DFT results

Formula  Symmetry  Case  Theory  Remark  Surface energy γ [J m⁻²]
orthorhombic Y6Ir5  Immm  (001)-oriented surface  r2SCAN meta-GGA  -  1.26
Pd2BiPo  P-6m2  (10-10) surface  r2SCAN+rVV10  -  0.83
CrB-type niobium monoboride  -  (001)-oriented surface  r2SCAN meta-GGA  -  3.32
hexagonal GdPdPb  P-62m  (10-11)-oriented surface  r2SCAN meta-GGA  -  1.02
rhombohedral indium monotelluride  R3m  (11-20)-oriented surface  r2SCAN+rVV10  -  0.62
orthorhombic Sc5Sn  Cmmm  (100)-oriented surface  r2SCAN meta-GGA  -  1.19
β-zirconium monosilicide  Cmcm  (001)-oriented surface  DFT (PBEsol)  -  2.04
SrAg2Sn2  I4/mmm  (103) surface  r2SCAN+rVV10  -  0.76
Hf7RuO16  P1  (10-1) surface  r2SCAN meta-GGA  may be polar  1.47
tetragonal AgCuHgGeS4  I-4  (110)-oriented surface  r2SCAN+rVV10  -  0.63
cinnabar-type HgSe  P3221  (10-12) surface  r2SCAN+rVV10  -  0.36
spinel MnSc2Se4  -  (310)-oriented surface  r2SCAN meta-GGA  -  0.63
orthorhombic La3Cu4Sn4  Immm  (114)-oriented surface  r2SCAN meta-GGA  perhaps lowered by a distortion  0.94
antiperovskite La3SnC  -  (110)-oriented surface  r2SCAN meta-GGA  perhaps lowered by a distortion  0.83
Sc2Co  I4/mmm  (001) surface, no spin  r2SCAN meta-GGA  -  0.97
tetragonal CaCu2O4  I4_1/amd  (103)-oriented surface  r2SCAN+U+rVV10  -  0.68